Simulation summary

1. shorted capacitor of wurtzite Al0.67Sc0.33N (0001) on Pt(111) and under Hf-ended HfN(111), 8 cation planes thick, ordered alloy with zigzag chains of the rarer cation, fcc Pt and rock-salt HfN strained to fit the film, abrupt single-domain model, polarized toward the top interface, planes counted from the interface that the polarization points away from: r2SCAN+rVV10 (remark: not checked against measurements) N(EF) in cation plane 7 0.0018 per eV per cation, N(EF) in cation plane 8 0.0071 per eV per cation
2. zero-bias junction of w-Ga₀.₆₇Sc₀.₃₃N(0001) with Al-terminated NiAl(001) on both sides, 8 cation planes thick, ordered alloy with zigzag chains of the rarer cation, CsCl-type NiAl strained to fit the film, abrupt single-domain model, planes counted from the interface that the polarization points away from: r2SCAN+rVV10 (remark: not checked against measurements) N(EF) in cation plane 7 0.0079 per eV per cation, N(EF) in cation plane 8 0.039 per eV per cation
3. a shorted capacitor of tetragonal (P4mm) PbTiO3 (001) between Cr(001) electrodes, 16 cation planes thick, ending in TiO2 below and PbO above, bcc Cr strained to fit the film, abrupt single-domain model, polarized toward the top interface, planes counted from the interface that the polarization points away from: r2SCAN+rVV10 (remark: not checked against measurements) N(EF) in cation plane 7 0.00038 per eV per cation, N(EF) in cation plane 8 6e-05 per eV per cation, N(EF) in cation plane 9 0.0038 per eV per cation, N(EF) in cation plane 10 0.00033 per eV per cation, N(EF) in cation plane 11 0.027 per eV per cation, N(EF) in cation plane 12 0.0014 per eV per cation
4. Pt(111)/w-Al₀.₆₇Sc₀.₃₃N(0001)/Pt(111) capacitor in short circuit, 8 cation planes thick, ordered alloy with zigzag chains of the rarer cation, fcc Pt strained to fit the film, abrupt single-domain model, with 1 N removed and 1 O added for each outermost cation at its top interface, polarized toward the top interface, planes counted from the interface that the polarization points away from: r2SCAN+rVV10 (remark: not checked against measurements) N(EF) in cation plane 7 0.0024 per eV per cation, N(EF) in cation plane 8 0.052 per eV per cation
5. short-circuited W(110)/Hf₀.₅Zr₀.₅O₂(001)/W(110) capacitor with a polar Pca2_1 film, 8 cation planes thick, ordered alloy, bcc W strained to fit the film, abrupt single-domain model, polarization counted from cubic fluorite, with Mg in place of all the outermost cations and 1 O removed for each outermost cation at its top interface, polarized toward the top interface, planes counted from the interface that the polarization points away from: r2SCAN+rVV10 (remark: not checked against measurements; the film became distorted at an interface) N(EF) in cation plane 7 0.0071 per eV per cation, N(EF) in cation plane 8 0.016 per eV per cation
6. a shorted capacitor of wurtzite GaN (0001) between NiO2-ended LaNiO3(001) electrodes, 8 cation planes thick, cubic perovskite LaNiO3 strained to fit the film, single domain, planes counted from the interface that the polarization points away from: r2SCAN+rVV10 (remark: not checked against measurements; an electrode reconstructed; an interface reacted) N(EF) in cation plane 7 0.0032 per eV per cation, N(EF) in cation plane 8 0.0077 per eV per cation
7. zero-bias junction of w-Al₀.₆₇Sc₀.₃₃N(0001) with Ti-terminated TiN(111) on both sides, 8 cation planes thick, ordered alloy with zigzag chains of the rarer cation, rock-salt TiN strained to fit the film, abrupt single-domain model, with Pt in place of the metal of the electrode's first plane at its top interface, polarized away from the top interface, planes counted from the interface that the polarization points away from: r2SCAN+rVV10 (remark: not checked against measurements; the electrode is strained by up to 5.6%; an electrode reconstructed) N(EF) in cation plane 7 0.011 per eV per cation, N(EF) in cation plane 8 0.043 per eV per cation
8. Mo(110)/w-Al₀.₆₇Sc₀.₃₃N(0001)/Mo(110) capacitor in short circuit, 8 cation planes thick, ordered alloy with zigzag chains of the rarer cation, bcc Mo strained to fit the film, single domain, with In in place of all the outermost cations at its top interface, polarized toward the top interface, planes counted from the interface that the polarization points away from: r2SCAN+rVV10 (remark: not checked against measurements; an interface reacted) N(EF) in cation plane 7 0.0075 per eV per cation, N(EF) in cation plane 8 0.083 per eV per cation
9. wurtzite-structured AlN(0001) thin film with ruthenium (0001) top and bottom electrodes shorted together, 16 cation planes thick, hcp Ru strained to fit the film, abrupt single-domain model, planes counted from the interface that the polarization points away from: r2SCAN+rVV10 (remark: not checked against measurements) N(EF) in cation plane 7 8.8e-09 per eV per cation, N(EF) in cation plane 8 2.7e-09 per eV per cation, N(EF) in cation plane 9 1.3e-08 per eV per cation, N(EF) in cation plane 10 6.1e-08 per eV per cation, N(EF) in cation plane 11 5.8e-07 per eV per cation, N(EF) in cation plane 12 5.8e-06 per eV per cation
10. a shorted capacitor of wurtzite Al0.75Y0.25N (0001) between Zr-ended ZrN(111) electrodes, 8 cation planes thick, ordered alloy with zigzag chains of the rarer cation, rock-salt ZrN strained to fit the film, abrupt single-domain model, planes counted from the interface that the polarization points away from: r2SCAN+rVV10 (remark: not checked against measurements) N(EF) in cation plane 7 0.0074 per eV per cation, N(EF) in cation plane 8 0.058 per eV per cation
11. CoSi₂(001)/Pca2_1-Hf₀.₅Zr₀.₅O₂(001)/CoSi₂(001) junction in short circuit with Si termination of both electrodes, 8 cation planes thick, ordered alloy, fluorite-type CoSi2 strained to fit the film, abrupt single-domain model, polarization counted from cubic fluorite, with 1/2 O added for each outermost cation at its top interface, polarized toward the top interface, planes counted from the interface that the polarization points away from: r2SCAN+rVV10 (remark: not checked against measurements; the electrode is strained by up to 5.1%) N(EF) in cation plane 7 0.0057 per eV per cation, N(EF) in cation plane 8 0.091 per eV per cation
12. zero-bias junction of w-Zn₀.₆₇Mg₀.₃₃O(0001) with Al-terminated RuAl(001) on both sides, 8 cation planes thick, ordered alloy with zigzag chains of the rarer cation, CsCl-type RuAl strained to fit the film, abrupt single-domain model, planes counted from the interface that the polarization points away from: r2SCAN+rVV10 (remark: not checked against measurements; the electrode is strained by up to 5.9%) N(EF) in cation plane 7 0.015 per eV per cation, N(EF) in cation plane 8 0.068 per eV per cation